Calculated properties

formula; space group; functional; remark; ΔE_f [eV atom⁻¹]
Sr₂MnGe₃; Pnnm; GGA-PBE; -; -0.37
BiAl₃O₆; Pm; GGA-PBEsol; -; -2.44
Cu₂AlGaSe₄; P3̄m1; GGA-PBE; -; -0.36
SnOS; P4/nmm; LDA; -; -0.78
Au2PbPAs; Amm2; GGA-PBEsol; -; 0.05
YScAl₂N₄; Pmm2; LDA; -; -1.71
SnGeSb₄Te₈; R3̄m; LDA; doubtful: it includes the strain energy of another functional's geometry; -0.09
WMoS₂Se₂; Pm; PBE+D3(BJ); -; -0.80
Ba2Fe4S3Se3; Amm2; optB88-vdW; doubtful: it includes the strain energy of another functional's geometry; -0.98
Li₂HfMoO₆; C2; GGA-PBE; -; -2.48
ordered Si₀.₅Ge₀.₅; Imm2; r²SCAN; -; 0.01
In4Ga3AlN8; P-4; LDA; doubtful: it includes the strain energy of another functional's geometry; -0.58